Calculated properties

amorphous Y2Si2O7, reaction Y-O + NH3 → Y-NH2 + H-O of one molecule with one Y-O bond, at one 2.3 Å bond picked as typical, with the attacked Y bonded to 7 O, and the leaving O to 1 Si and 3 Y at angles of 98°, 105° and 129° to the bond | PBE0-D3(BJ) on r2SCAN+rVV10 geometries (remark: barely checked against measurements; a learned potential made the glass; other bonds change too; probably about 0.2 eV too low, to judge by coupled cluster on molecules; the search is unsure in glasses with a metal; the attacked bond doesn't fully break) | reaction barrier measured from the free molecule and the empty glass 2.35 eV | reaction barrier measured from the molecule's most stable state beside the bond 2.48 eV